{"compound": "monoclinic V4SnO12", "space_group": "C2/c, monoclinic", "method": "DFT (PBEsol)", "modulus of elasticity in shear [GPa]": 44, "modulus of elasticity in tension [GPa]": 107}
{"compound": "anti-CdI2-type Ti2O", "method": "r2SCAN meta-GGA", "modulus of elasticity in shear [GPa]": 121, "modulus of elasticity in tension [GPa]": 302}
{"compound": "trigonal Ge2Te3", "space_group": "P-31m, trigonal", "method": "r²SCAN+rVV10", "modulus of elasticity in shear [GPa]": 10, "modulus of elasticity in tension [GPa]": 24}
{"compound": "clinopyroxene MgGeO3", "space_group": "C2/c, monoclinic", "method": "r2SCAN meta-GGA", "modulus of elasticity in shear [GPa]": 74, "modulus of elasticity in tension [GPa]": 186}
{"compound": "thiospinel CuIr2S4", "space_group": "Fd-3m", "method": "r2SCAN meta-GGA", "modulus of elasticity in shear [GPa]": 51, "modulus of elasticity in tension [GPa]": 134}
{"compound": "tetragonal Th3GeO8", "space_group": "I-42m, tetragonal", "method": "r2SCAN meta-GGA", "modulus of elasticity in shear [GPa]": 48, "modulus of elasticity in tension [GPa]": 132}
{"compound": "fcc Pb", "method": "r²SCAN+rVV10", "modulus of elasticity in shear [GPa]": 11, "modulus of elasticity in tension [GPa]": 32, "lab value": "shear modulus 5.4 GPa, Young's modulus 16 GPa"}
{"compound": "Ca2PdAg", "space_group": "P4/mmm", "method": "r2SCAN meta-GGA", "modulus of elasticity in shear [GPa]": 22, "modulus of elasticity in tension [GPa]": 58}